Computed values

Within optB88-vdW//rev-vdW-DF2, the reaction Ta(CH3O)5(g) + 4 [AlCl3]2(g) + 7 H2(g) → Al3Ta(s) + 5 Al(CH3O)Cl2(g) + 14 HCl(g) (remark: this method missed its lab check, putting depositions too far uphill) is found to have an electronic reaction energy of 18.92 eV, a reaction free energy with each gas at 1 bar (200 °C) of 13.36 eV, a reaction free energy with each gas at 1 bar (300 °C) of 12.23 eV and a reaction free energy with each gas at 1 bar (400 °C) of 11.13 eV. the reaction NbF5(g) + 9/2 SiH3N(CH3)2(g) → NbSi2(s) + 9/2 CH3NCH2(g) + 5/2 SiF2(g) + 9 H2(g) was studied in rev-vdW-DF2 (remark: this method missed its lab check, putting depositions too far uphill), where its electronic reaction energy equals 6.62 eV, its reaction free energy with each gas at 1 bar (200 °C) equals -0.91 eV, its reaction free energy with each gas at 1 bar (300 °C) equals -2.23 eV and its reaction free energy with each gas at 1 bar (400 °C) equals -3.57 eV. the reaction Mo(PhEt)2(g) + 11 CH3OH(g) → Mo(s) + 11 CO(g) + 16 CH4(g) (PhEt: ethylbenzene) was studied in RPBE//rev-vdW-DF2 (remark: this method missed its lab check, putting depositions too far uphill), where its electronic reaction energy equals -3.07 eV, its reaction free energy with each gas at 1 bar (200 °C) equals -14.80 eV, its reaction free energy with each gas at 1 bar (300 °C) equals -16.90 eV and its reaction free energy with each gas at 1 bar (400 °C) equals -18.98 eV. Within rev-vdW-DF2, the reaction Rh(CH2CHCHCH2)Cp(g) + 25/2 H2(g) → Rh(s) + 9 CH4(g) (remark: this method missed its lab check, putting depositions too far uphill) is found to have an electronic reaction energy of -10.90 eV, a reaction free energy with each gas at 1 bar (200 °C) of -6.87 eV, a reaction free energy with each gas at 1 bar (300 °C) of -6.43 eV and a reaction free energy with each gas at 1 bar (400 °C) of -5.95 eV. Within rev-vdW-DF2, the reaction 1/2 [IrCl3]2(g) + 3/2 SiH(CH3)3(g) → Ir(s) + 3/2 SiCl(CH3)3(g) + 3/2 HCl(g) (remark: this method missed its lab check, putting depositions too far uphill) is found to have an electronic reaction energy of -3.45 eV, a reaction free energy with each gas at 1 bar (200 °C) of -4.04 eV, a reaction free energy with each gas at 1 bar (300 °C) of -4.16 eV and a reaction free energy with each gas at 1 bar (400 °C) of -4.27 eV. Within r2SCAN+rVV10//rev-vdW-DF2, the reaction Ru(CH2CHCHCH2)(CO)3(g) + 11 O3(g) → Ru(s) + 4 CO2(g) + 3 CO(g) + 11 O2(g) + 3 H2O(g) (remark: this method missed its lab check, putting depositions too far uphill) is found to have an electronic reaction energy of -40.20 eV, a reaction free energy with each gas at 1 bar (200 °C) of -46.31 eV, a reaction free energy with each gas at 1 bar (300 °C) of -47.60 eV and a reaction free energy with each gas at 1 bar (400 °C) of -48.85 eV. the reaction Ni(acac)2(g) + 2 SiH3N(CH3)2(g) → NiSi2(s) + 2 CH3NCH2(g) + 3 C2H2(g) + 4 CO(g) + 8 H2(g) (acac: acetylacetonate) was studied in optB88-vdW//rev-vdW-DF2 (remark: this method missed its lab check, putting depositions too far uphill), where its electronic reaction energy equals 14.86 eV, its reaction free energy with each gas at 1 bar (200 °C) equals 3.65 eV, its reaction free energy with each gas at 1 bar (300 °C) equals 1.71 eV and its reaction free energy with each gas at 1 bar (400 °C) equals -0.25 eV. Within optB88-vdW//rev-vdW-DF2, the reaction MoO2Cl2(g) + 5 SiH3N(CH3)2(g) → MoSi2(s) + 5 CH3NCH2(g) + SiCl2(g) + 2 SiO(g) + 10 H2(g) (remark: this method missed its lab check, putting depositions too far uphill) is found to have an electronic reaction energy of 9.03 eV, a reaction free energy with each gas at 1 bar (200 °C) of 0.53 eV, a reaction free energy with each gas at 1 bar (300 °C) of -0.98 eV and a reaction free energy with each gas at 1 bar (400 °C) of -2.49 eV.